compound	space group	system	functional	remark	result	experiment
ordered Mg₀.₅Zn₀.₅Cl₂	No. 10	-	PBE+D3	-	electron effective mass 0.47 m₀	-
CdMg₅Te₅Se	No. 157	-	PET-OMat-S (machine-learned potential)	-	Hill-averaged shear modulus GH 12.88 GPa; Hill-averaged Young's modulus 34.56 GPa; elastic tensor component C11 55.22 GPa; elastic tensor component C12 30.33 GPa; elastic tensor component C13 24.07 GPa; elastic tensor component C33 59.75 GPa	-
Hf₂ZnMgO₆	No. 146	-	PBE	-	electron effective mass 0.44 m₀	-
Cu3SbSe4	I-42m	(100) surface, 14.1 Å film	WC	doubtful: the cell's symmetry or starting geometry may have kept it from a lower structure	density of states within about 0.2 eV of the Fermi energy 0.538 states/eV per atom	-
Al₄NiPt₂Co	No. 38	(001) biaxial strain ε∥ = +1.5%, ordered-cell indexing	PBEsol	-	unit cell dimension a 4.331 Å; b-axis length 5.698 Å; unit-cell parameter c 8.553 Å	-
VTiSi₄	No. 38	(010)-oriented surface, d_slab = 7.0 Å	rev-vdW-DF2	doubtful: it includes the strain energy of another functional's geometry	γ_surf 2.01 J m⁻²	-
ordered Ta₀.₅Nb₀.₅C	No. 187	P dopant on a C site (next to 3 Nb and 3 Ta), 25% P doping, +1.5% biaxial strain in the (0001) plane	BLYP	-	density of states within about 0.4 eV of the Fermi energy 0.633 states/eV per atom	-
half-Heusler MgLiAs	-	(110)-oriented surface, d_slab = 8.8 Å	HSE06@PBE	-	calculated band gap 2.16 eV	-
ZnSiN₂	No. 160	(112̄0)-oriented surface, d_slab = 6.1 Å	HSE06@PBE	-	electron affinity χ 3.81 eV	-
WTiHf₂Si₈	No. 21	neutral Si vacancy defect (next to 2 Hf, 9 Si, 2 Ti and 1 W), 24 atoms per supercell, pure elements as reference	PET-OMAD-S (machine-learned potential)	-	formation energy E_f 1.80 eV	-
AlInScN₃	No. 9	-	PBE	-	K0 148 GPa	-
Al₂NP	No. 156	S dopant on a N site, substitution level 1/9	revPBE	-	calculated highest occupied to lowest unoccupied eigenvalue gap 0.000 eV	-
MoWTa	No. 107	(110)-oriented surface, d_slab = 9.0 Å	PBEsol	-	density of states within about 0.2 eV of the Fermi energy 0.763 states/eV per atom	-
Al₄GeO₈	No. 12	neutral O vacancy defect (next to 2 Al and 1 Ge), 26 atoms per supercell, pure elements as reference	PBEsol+D3(BJ)	doubtful: it includes the strain energy of another functional's geometry	formation energy E_f 5.66 eV	-
Ti₄Hf₂C₃N₃	No. 8	-	PET-OMat-S (machine-learned potential)	-	Hill-averaged shear modulus GH 172.3 GPa; Hill-averaged Young's modulus 420.1 GPa; Poisson's ratio (Hill) 0.219	-
ordered Sn₀.₅Ge₀.₅Se₂	No. 12	-	PET-OMAD-S+D3(BJ) (machine-learned potential)	-	softest optical mode frequency at q = 0 (negative if unstable) 62.04 cm⁻¹	-
ordered Zr₀.₅Ti₀.₅Si₂	No. 59	(010)-oriented surface, d_slab = 5.4 Å	PBEsol	doubtful	density of states within about 0.2 eV of the Fermi energy 0.484 states/eV per atom	-
WP2	Cmc21	(010) surface, 16.7 Å film	PBEsol	-	γ_surf 1.71 J m⁻²	-
Sn₄Cu	No. 68	-	PET-OMat-S (machine-learned potential)	-	mean atomic volume 25.0 Å3/atom	-
ZnCdSeTe	No. 160	(112̄0)-oriented surface, d_slab = 4.3 Å	PBEsol	-	mean NN distance 2.473 Å; slab thickness between the outermost nuclei 2.638 Å; shortest interatomic distance d_min 2.389 Å	-
ZnHg₂Te₃	No. 44	(010)-oriented surface, d_slab = 13.3 Å	LDA	-	γ_surf 0.27 J m⁻²	-
Si2CGe	Pmm2	P substituting for Si (next to 2 C), 1 in 16	PBE	-	density of states within about 0.4 eV of the Fermi energy 0.137 states/eV per atom	-
In₄Al₄Te₂Se₃S₃	No. 156	-	PBE+D3(BJ)	-	In₈Te₂Se₃S₃–Al₈Te₂Se₃S₃ mixing energy (P3m1 endmembers as reference) 22.40 meV/atom; highest Γ-point phonon frequency of the simulation cell 383.1 cm⁻¹	-
Ti₃SeS₂	No. 8	(010)-oriented surface, d_slab = 6.5 Å	PBEsol	-	density of states within about 0.2 eV of the Fermi energy 0.781 states/eV per atom	-
rutile VO₂	No. 136	(001)-oriented surface, d_slab = 5.7 Å	PBE	-	density of states within about 0.2 eV of the Fermi energy 0.499 states/eV per atom; spin polarization near EF 99.60 %; highest spin moment of any atom 1.112 μ_B	-
NbAlO₄	No. 119	-	mBJ	doubtful	hole effective mass (harmonic mean over directions) 5.046 m₀	-
LiSbO₂	No. 99	sheet, 3-layer	r2SCAN	doubtful	IP 5.20 eV	-
FeB-type TiSi	Pnma	(010) surface, 3.6 Å film	r2SCAN	-	density of states within about 0.2 eV of the Fermi energy 0.620 states/eV per atom	-
SnGeSi	No. 156	(112̄0)-oriented surface, 8.3-Å-thick slab passivated with hydrogen	PBE	doubtful: it includes the strain energy of another functional's geometry	excess energy per unit surface area vs. the bulk and free H₂ molecules 0.141 J m⁻²	-
AlGaIn₄N₆	No. 8	(010)-oriented surface, d_slab = 15.3 Å	r2SCAN	-	mean NN distance 1.987 Å; slab thickness between the outermost nuclei 13.61 Å; shortest interatomic distance d_min 1.869 Å	-
hcp Au	-	(0001)-oriented surface, d_slab = 9.6 Å	PBEsol	-	work function φ 5.36 eV	Au (phase not stated): work function 5.1 eV (clean surface in vacuum)
B₂AsN	No. 115	-	LDA	-	mean atomic volume 9.2 Å3/atom	-